According to r2SCAN, crystalline Ta3Pb on amorphous ZrO2 (remark: a learned potential made the glass) has a work function of the metal surface exposed by separating the interface of 3.892 eV and a W$_{sep}$ (unrelaxed) of 2.445 J/m^2.
According to r2SCAN, the a-HfO$_2$–Lu$_3$Au interface (remark: a learned potential made the glass) has a work function of the metal surface exposed by separating the interface of 3.174 eV and a W$_{sep}$ (unrelaxed) of 3.842 J/m^2.